Simulation summary

According to PBEsol, Rh incorporated on the Sr sublattice (Rh_Sr) in tetragonal strontium molybdate(VI) (1 in 4) has a net spin magnetisation per cell of 1 μ_B and a highest spin magnetic moment among all atomic sites of 0.613 μ_B.